First-principles data

* NbBr<sub>2</sub>Cl<sub>2</sub> (Immm, #71): r²SCAN+rVV10 ΔH<sub>f</sub> -1.35 eV per atom
* NaTaH4 (P4/mmm): r2SCAN ρ<sub>calc</sub> 6.53 g cm⁻³, cohesive energy 3.26 eV per atom, density of states at the Fermi level 0.05 per eV per atom